Simulation summary

r²SCAN gives SnAg4(110) [I4/m] (4.6 Å slab) a specific surface energy of 1.03 J m⁻².
PET-OMat-S (machine-learned potential) gives the (110) surface of Sc2FePt [P4/mmm] (6.7 Å film) a specific surface energy of 1.48 J m⁻².